First-principles data

HSE06 on r2SCAN geometries predicts that an O atom (bonded to 3 Ga; 3.69 Å from the defect) at interstitial H (charge -1; as H on metal; nearest metals Ga at 1.7 Å, Ga at 1.8 Å, Ga at 2.6 Å, Ga at 3.2 Å and Ga at 3.4 Å) in am-Ga2O3 (remark: such values missed their lab check; a learned potential made the glass; usually not the lowest form at this charge) has a quadrupole coupling C_Q of ¹⁷O of 5.18 MHz.
r2SCAN-D4//ωB97X-D3(BJ) predicts that the gas-phase dissociation HfEtCl → HfCl + C2H5 (remark: not checked against measurements; the spin-orbit correction may lower a closed shell slightly too much) has a bond dissociation energy at 0 K of 2.90 eV.
RPBE//rev-vdW-DF2 predicts that Al(C2H5)2(CH3O)(ads) → Al(C2H5)2(ads) + CH3O(ads) on Al3Ta(110) with Al termination has an activation barrier from the adsorbed reactant of 0.44 eV and an energy of the transition state relative to the gas-phase reactant of -0.40 eV.
harmonic transition-state theory on rev-vdW-DF2 gives the reaction NiF* → Ni* + F* on Ni/Si-terminated NiSi(111) (remark: this method missed its lab check on barriers; no saddle was found on the path) a log10 of the backward rate constant in s⁻¹ (300 °C, per site at unit coverages) of 4.5.